Calculated properties

## NiSi (space group Pnma), interstitial Au
DFT (r2SCAN) results
remark: not checked against measurements; it pushes an atom of Ni off its site
impurity formation energy of Au with μ_Au = E_bulk(Au): 2.28 eV

## Ag_i in amorphous TiN, relaxed from the largest voids, mean over sites
DFT (r2SCAN) results
remark: not checked against measurements; a learned potential made the glass; the glass settled further at some sites
E_sol vs. bulk Ag: 1.96 eV

## Ru_i in amorphous Zn2SiO4, charge +1, Fermi level at mid-gap, mean over cells' lowest sites
DFT (r2SCAN) results
remark: not checked against measurements; a learned potential made the glass
E_sol vs. bulk Ru: 2.20 eV
formation energy with μ_Ru set to the energy of an isolated Ru atom: -4.07 eV

## CuAl2 (space group #140), substitutional Fe impurity at the Cu site (FeCu), rich limits set by the pure elements or spontaneous vacancies, ignoring other compounds
DFT (r2SCAN) results
remark: not checked against measurements
E_sol(Fe), Cu-rich, μ_Fe = E_bulk(Fe): 0.27 eV
E_sol(Fe), Al-rich, μ_Fe = E_bulk(Fe): -0.22 eV

## hydrogenated amorphous silicon carbonitride (a-SiCN:H, 21 at.% H, Si46N32C26H28 cell), one HF molecule, at one cell's lowest site, centred 2.22 Å from the nearest atom of the undisturbed glass, closest contact H to N 1.60 Å
r²SCAN+rVV10 results
remark: not checked against measurements; the glass is a bond-switching model; for the intact gas, which may also react with the glass
ΔE_sol (free gas → dissolved state, negative if exothermic): -0.78 eV
zero-point correction to the dissolution energy: 0.06 eV

## NbC (space group #225), substitutional Cu impurity at the C site (CuC)
DFT (r2SCAN) results
remark: not checked against measurements
solution energy of Cu relative to bulk Cu and diamond: 2.60 eV

## TaN (space group P-6m2), Si on N's site, rich limits set by the pure elements or spontaneous vacancies, ignoring other compounds
DFT (r2SCAN) results
remark: not checked against measurements; may not be converged with the cell's size
E_sol(Si), Ta-rich, μ_Si = E_bulk(Si): 3.56 eV
E_sol(Si), N-rich, μ_Si = E_bulk(Si): 6.22 eV

## interstitial Co in a-SiCN:H with 39 at.% H, charge +1, Fermi level at mid-gap, mean over cells' lowest sites
DD-PBE0 on r²SCAN geometries results
remark: not checked against measurements; the glass is a bond-switching model; the glass settled further in some cells
formation energy with μ_Co set to the energy of an isolated Co atom: -1.63 eV

## CoSi2 (space group Fm-3m), Ru on Si's site, rich limits set by the pure elements or spontaneous vacancies, ignoring other compounds
DFT (r2SCAN) results
remark: not checked against measurements
E_sol(Ru), Co-rich, μ_Ru = E_bulk(Ru): 0.12 eV
E_sol(Ru), Si-rich, μ_Ru = E_bulk(Ru): 0.73 eV

## ZrB2 (space group P6/mmm), interstitial Ru
RPBE on r²SCAN geometries results
remark: not checked against measurements; may not be converged with the cell's size; it pushes an atom of B off its site
impurity formation energy of Ru with μ_Ru = E_bulk(Ru): 8.49 eV

## ZrO2 (amorphous), one Kr atom, at one cell's lowest site, centred 2.2 Å from the nearest atom of the undisturbed glass, closest contact Kr to O 2.64 Å
PBE0-D3(BJ) on r²SCAN+rVV10 geometries results
remark: not checked against measurements; a learned potential made the glass
ΔE_sol (free gas → dissolved state, negative if exothermic): 1.71 eV

## CoAl (space group #221), Cl trapped at a vacancy of Al, Cl next to 8 Co and 1 Al, including the vacancy's formation, Cl taken from Cl2 gas, removed Al referred to the pure element
RPBE on rescaled r²SCAN geometries results
remark: not checked against measurements; run without spin, though r2SCAN would give the crystal moments
dissolution energy neglecting zero-point vibrations: 5.04 eV
energy of dissolution (r2SCAN ZPVE included): 5.06 eV

## an extra Na atom in amorphous Ta4N5, relaxed from the largest voids, mean over sites
RPBE on r²SCAN geometries results
remark: not checked against measurements; a learned potential made the glass; the glass settled further at some sites
E_sol vs. bulk Na: 0.40 eV

## TiSi2 (space group #70), Br trapped at a vacancy of Ti, Br next to 4 Ti and 10 Si, one Si atom moved from its own site to a site of Ti, including the vacancy's formation, Br taken from Br2 gas, removed Ti referred to the pure element
PBEsol on rescaled r²SCAN geometries results
remark: not checked against measurements
dissolution energy neglecting zero-point vibrations: 5.08 eV
energy of dissolution (r2SCAN ZPVE included): 5.10 eV

## IrO2 (space group #136), F trapped at a vacancy of O, F next to 3 Ir and 1 O, including the vacancy's formation, F taken from HF with release of H2, removed O referred to the pure element
RPBE on rescaled r²SCAN geometries results
remark: not checked against measurements
dissolution energy neglecting zero-point vibrations: 2.91 eV
energy of dissolution (r2SCAN ZPVE included): 2.87 eV

## interstitial Ru atom in hydrogenated amorphous silicon containing 10 at.% hydrogen, charge +1, Fermi level at mid-gap, mean over cells' lowest sites
PBEsol on r²SCAN geometries results
remark: not checked against measurements; a learned potential made the glass; an electronic state is unsure; charge or spin leaves the guest in some cells; the glass settled further in some cells
E_sol vs. bulk Ru: -0.31 eV
formation energy with μ_Ru set to the energy of an isolated Ru atom: -8.08 eV

## porous organosilicate glass (SiCOH) with two methyl groups to three Si (modelled as Si27C18O45H54), one N2 molecule, at one cell's lowest site, centred 2.84 Å from the nearest atom of the undisturbed glass, closest contact N to H 2.73 Å
PBE0-D3(BJ) on r²SCAN+rVV10 geometries results
remark: not checked against measurements; the glass is a bond-switching model
ΔE_sol (free gas → dissolved state, negative if exothermic): -0.21 eV

## RuSi (space group #221), O trapped at a vacancy of Ru, O next to 2 Si and 1 Ru, including the vacancy's formation, O taken from H2O with release of H2, removed Ru referred to the pure element
RPBE on rescaled r²SCAN geometries results
remark: not checked against measurements
dissolution energy neglecting zero-point vibrations: 3.83 eV
energy of dissolution (r2SCAN ZPVE included): 3.62 eV

## hydrogenated a-SiC containing 42 atom % H (Si40C44H60 supercell), one triplet O2 molecule, at one cell's lowest site, centred 2.24 Å from the nearest atom of the undisturbed glass, closest contact O to H 2.32 Å
r²SCAN+rVV10 results
remark: not checked against measurements; the glass is a bond-switching model; the search can miss sites where the gas takes an electron or reacts
ΔE_sol (free gas → dissolved state, negative if exothermic): -0.17 eV
zero-point correction to the dissolution energy: 0.03 eV

## fluorine-doped silicate glass (SiOF) with 7 at% F (Si36F8O68 supercell), one Ar atom, at one cell's lowest site, centred 3.13 Å from the nearest atom of the undisturbed glass, closest contact Ar to O 3.19 Å
PBE0-D3(BJ) on r²SCAN+rVV10 geometries results
remark: not checked against measurements; the glass is a bond-switching model
ΔE_sol (free gas → dissolved state, negative if exothermic): -0.21 eV

## Zn_i in amorphous SiO2, charge +1, Fermi level at mid-gap, mean over cells' lowest sites
HSE06 on r²SCAN geometries results
remark: not checked against measurements; a learned potential made the glass
formation energy with μ_Zn set to the energy of an isolated Zn atom: 0.69 eV

## HfO2 (amorphous), one H2O molecule, at one cell's lowest site, centred 0.93 Å from the nearest atom of the undisturbed glass, closest contact H to O 1.51 Å
rev-vdW-DF2 on r²SCAN+rVV10 geometries results
remark: not checked against measurements; a learned potential made the glass; bonds of the glass change; for the intact gas, which may also react with the glass
ΔE_sol (free gas → dissolved state, negative if exothermic): 0.00 eV

## Si3N4 (amorphous), one H2 molecule, at one cell's lowest site, centred 2.46 Å from the nearest atom of the undisturbed glass, closest contact H to N 2.21 Å
PBE0-D3(BJ) on r²SCAN+rVV10 geometries results
remark: not checked against measurements; a learned potential made the glass; for the intact gas, which may also react with the glass
ΔE_sol (free gas → dissolved state, negative if exothermic): 0.06 eV

## sp²-bonded a-BN with one extra La atom, charge +3, Fermi level at mid-gap, mean over cells' lowest sites
r²SCAN+rVV10 on r²SCAN geometries results
remark: not checked against measurements; the glass is a bond-switching model; the glass settled further in some cells
E_sol vs. bulk La: -1.37 eV
formation energy with μ_La set to the energy of an isolated La atom: -5.59 eV

## TiSi (space group #62), B trapped at a vacancy of Si, B next to 2 Si and 7 Ti, including the vacancy's formation, B taken from B2H6 with release of H2, removed Si referred to the pure element
PBEsol on rescaled r²SCAN geometries results
remark: not checked against measurements
dissolution energy neglecting zero-point vibrations: 0.71 eV
energy of dissolution (r2SCAN ZPVE included): 0.35 eV

## amorphous SiOₓ (x = 1.5) containing one interstitial Ru atom, charge +2, Fermi level at mid-gap, mean over cells' lowest sites
DD-PBE0 on r²SCAN geometries results
remark: not checked against measurements; the glass is a bond-switching model; the glass settled further in some cells
formation energy with μ_Ru set to the energy of an isolated Ru atom: -0.50 eV

## additional Zn atom in organosilicate glass (SiCOH) containing one CH3 group for every three Si, charge +1, Fermi level at mid-gap, mean over cells' lowest sites
PBEsol on r²SCAN geometries results
remark: not checked against measurements; the glass is a bond-switching model
E_sol vs. bulk Zn: 2.61 eV
formation energy with μ_Zn set to the energy of an isolated Zn atom: 1.03 eV

## Cu_i in amorphous SrTiO3, charge +1, Fermi level at mid-gap, mean over cells' lowest sites
r²SCAN+rVV10 on r²SCAN geometries results
remark: not checked against measurements; a learned potential made the glass
E_sol vs. bulk Cu: 0.31 eV
formation energy with μ_Cu set to the energy of an isolated Cu atom: -3.82 eV

## an extra Y atom in hydrogenated amorphous silicon carbonitride (SiCN:H) with 39% H, charge +3, Fermi level at mid-gap, mean over cells' lowest sites
DD-PBE0 on r²SCAN geometries results
remark: not checked against measurements; the glass is a bond-switching model; the glass settled further in some cells
formation energy with μ_Y set to the energy of an isolated Y atom: -1.79 eV

## Mo3Al (space group #223), Cl in an interstitial position (Cl_i), most stable site, Cl next to 3 Mo and 2 Al, Cl taken from HCl with release of H2
RPBE on rescaled r²SCAN geometries results
remark: not checked against measurements
dissolution energy neglecting zero-point vibrations: 7.34 eV
energy of dissolution (r2SCAN ZPVE included): 7.36 eV

## TiAl3 (space group I4/mmm), Mg on Al's site, the lowest of the inequivalent sites, rich limits set by the pure elements or spontaneous vacancies, ignoring other compounds
optB86b-vdW on r²SCAN geometries results
remark: not checked against measurements
E_sol(Mg), Ti-rich, μ_Mg = E_bulk(Mg): 0.44 eV
E_sol(Mg), Al-rich, μ_Mg = E_bulk(Mg): 0.98 eV

## densified amorphous SiO2, one Xe atom, at one cell's lowest site, centred 2.77 Å from the nearest atom of the undisturbed glass, closest contact Xe to O 3.00 Å
r²SCAN on r²SCAN+rVV10 geometries results
remark: not checked against measurements; the glass is a bond-switching model
ΔE_sol (free gas → dissolved state, negative if exothermic): 1.23 eV